Simulation summary

H/Si(100)-(2×1) at 1 ML coverage (one H on each dimerized Si), band of the C-C stretch of CH bonded to two C and Hf (mixed with the bend of CH bonded to two C and Hf; C-C stretch of CH3 bonded to C; the highest in wavenumber of 3 such; 2 modes per cell) at the reacting site after the step Si-H* + Hf(MeCp)2Me(OMe) → Si-Hf(MeCp)2(OMe)* + CH4, 1.2 nm² per periodic cell by r2SCAN+rVV10 (remark: not checked against measurements; the product may have lower forms) → infrared intensity per cell for polarization perpendicular to the surface 5.6 km/mol
amorphous In-Zn oxide (In:Zn = 5:1), O atom (neighbours Zn at 2.11 Å (which has 5 O), Zn at 2.16 Å (4 O), In at 2.17 Å (5 O), In at 2.18 Å (3 O); 2.62 Å from the defect) at an O vacancy (charge 0; the missing O was bonded to 2 In and 1 Zn; nearest metals In at 1.2 Å, In at 2.1 Å, Zn at 2.2 Å, Zn at 3.1 Å and In at 3.4 Å) by HSE06 on r2SCAN geometries (remark: such values missed their lab check; a learned potential made the glass) → ¹⁷O quadrupolar coupling constant C_Q -4.94 MHz, η (EFG) 0.04
Al₂O₃(11̄02) (α phase, clean surface), etch step *AlF2 + HF(g) → *AlF2-F + H (on 1 O), where F is shared with Al (HF splitting its H-F bond; once the site has reacted with 2 HF), A_cell = 1.22 nm² by r2SCAN+rVV10 → r(Al–F) (newly formed bond, product) 1.94 Å
gas-phase dissociation SiCl3(hmds)⁻ → SiCl2(hmds) + Cl⁻, hmds: bis(trimethylsilyl)amido by ωB97M-V//ωB97X-D3(BJ) (remark: not checked against measurements) → dissociation energy D_0 1.54 eV